YCo2Si2 in I4/mmm / PET-OMat-S (machine-learned potential) / V/N 15 Å3/atom
SnTe3 in P4/mmm / hybrid DFT (HSE06) / V/N 32 Å3/atom
Hf3PtSe8 in P-3m1 / HSE06+D3(BJ) / calculated bandgap energy 0.3 eV
YScCSe in P-3m1 / PET-MAD-S 1.6 (machine-learned potential) / bulk modulus K 99 GPa
SnGeSiO6 in P312, -4.5% biaxial strain parallel to (0001) / DFT (r2SCAN) / total (electronic + ionic) dielectric constant 10
ScIn2N3 in P-3m1, -2.25% biaxial strain parallel to (0001) / DFT (r2SCAN) / E_strained − E_unstrained 18.60 meV/atom / average in-plane normal stress (+ tensile, − compressive) -10.82 GPa
cinnabar (HgS) in P3221 / SCAN+rVV10 / calculated smallest valence-to-conduction band gap at the same k-point 1.857 eV [expt.: band gap = 2.0 eV (hexagonal, 300 K)]
Mg2InPN4 in Pmn2_1 / EV93 / relative permittivity εr (electronic contribution, averaged over directions) 4.775 / n∞ (orientational average) 2.185